HSE06+D3(BJ) gives monoclinic Ti3S4Te2 in C2/m an electronic DOS in a window of about ±0.2 eV centered on the Fermi energy of 0.184 states/eV per atom.
mBEEF gives Ru3NiAl4 in Cmmm an electronic DOS in a window of about ±0.2 eV centered on the Fermi energy of 0.453 states/eV per atom.
v2-sregTM gives MgZnIn2 in R-3m (remark: doubtful: the k-mesh, or the interpolation on it, may be too coarse) an electronic DOS in a window of about ±0.2 eV centered on the Fermi energy of 0.322 states/eV per atom.
HSE06 predicts that FeCuNi3 in Imm2 has an electronic DOS in a window of about ±0.2 eV centered on the Fermi energy of 0.333 states/eV per atom, a spin polarization around the Fermi energy of -40.90 % and a largest atomic spin magnetic moment of 3.304 Bohr magnetons.
mBEEF gives tetragonal WRu3CoSi5 in P4mm (-1.2% biaxial strain in the (001) plane) an electronic DOS in a window of about ±0.2 eV centered on the Fermi energy of 0.449 states/eV per atom.
r2SCAN gives tetragonal IrPd5Si3 in I-4m2 an electronic DOS in a window of about ±0.2 eV centered on the Fermi energy of 0.315 states/eV per atom, a G_Hill of 59.79 GPa, a Young's modulus (Voigt–Reuss–Hill average) of 162.3 GPa, a C11 of 275.3 GPa, a C12 of 165.7 GPa and a C13 of 129.9 GPa.
HSE06+D3(BJ) gives rhombohedral Pd3TeSe5 in R3 (on the lattice of Pt3TeSe5) an electronic DOS in a window of about ±0.2 eV centered on the Fermi energy of 0.281 states/eV per atom.
r²SCAN+SOC predicts that tetragonal Zr4MoIr3 in I4/mmm has an electronic DOS in a window of about ±0.2 eV centered on the Fermi energy of 0.417 states/eV per atom.
HSE06 predicts that tetragonal RbAgBr3 in I4/m (+1% uniaxial strain along [100]) has an electronic DOS in a window of about ±0.2 eV centered on the Fermi energy of 0.184 states/eV per atom.
WC predicts that tetragonal WCrPd4 in P4/mmm (on the lattice of WMoPd4) has an electronic DOS in a window of about ±0.2 eV centered on the Fermi energy of 0.998 states/eV per atom.
WC predicts that MnSn2 in I4/mcm has an electronic DOS in a window of about ±0.2 eV centered on the Fermi energy of 0.532 states/eV per atom, a spin polarization around the Fermi energy of -32.96 %, a largest atomic spin magnetic moment of 2.153 Bohr magnetons, a magnetocrystalline anisotropy energy (positive for an easy axis) of -0.153 meV/atom, a MCA energy density (+ easy axis, − easy plane) of -1.308 MJ/m³ and an orbital magnetic moment of the most magnetic element of 0.044 Bohr magnetons. Experimentally, it has an ordered moment of 2.33 μB (tetragonal, for Mn, 4.2 K).
revTPSS predicts that Au3BiO6 in Cmmm has an electronic DOS in a window of about ±0.2 eV centered on the Fermi energy of 0.489 states/eV per atom.